Calculated properties

Calculations on PAuF6 (Fm-3m) with DFT (r2SCAN) yield an E_form of -2.12 eV atom⁻¹.